Simulation summary

DFT (LDA) gives rock salt BaS(110) (Fm3̄m) (d_slab = 20.2 Å) a computed direct gap E_g,dir of 1.596 eV. Experiment gives bulk BaS (NaCl type, Fm-3m) a smallest direct gap of 3.94 eV (single crystal, 2 K, direct gap at X point). DFT (LDA) predicts that a (112̄0)-oriented surface of indium aluminum sulfide InAlS₃ (R3c) (d_slab = 9.5 Å) has a computed direct gap E_g,dir of 1.195 eV.